Simulation summary

Q: What does r²SCAN give for Dy₆Mn₂₃ intermetallic (Fm3̄m)?
A: The shear modulus is 60.0 GPa, the Young's modulus is 139 GPa, the Poisson ratio is 0.16, the density is 7.23 g/cm³, the hydrostatic bulk modulus is 68.4 GPa and the universal anisotropy index is 0.01.

Q: What does r²SCAN give for ordered RhGe₀.₂₅Si₀.₇₅ (Pm)?
A: The shear modulus is 94.1 GPa, the Young's modulus is 244 GPa, the Poisson ratio is 0.30, the density is 8.43 g/cm³, the hydrostatic bulk modulus is 192 GPa and the universal anisotropy index is 0.75.

Q: What does r2SCAN+U give for NiSrP₂O₇ (P2₁/c)?
A: The shear modulus is 43.2 GPa, the Young's modulus is 108 GPa, the Poisson ratio is 0.25, the density is 3.85 g/cm³, the hydrostatic bulk modulus is 70.6 GPa and the universal anisotropy index is 0.40.

Task: estimate the r2SCAN+rVV10 result for Cs₂WS₄ (cesium tetrathiotungstate) (Pnma).
Answer: shear modulus 9.3 GPa, Young's modulus 23.6 GPa, Poisson ratio 0.27, density 4.16 g/cm³, hydrostatic bulk modulus 17.1 GPa and universal anisotropy index 0.12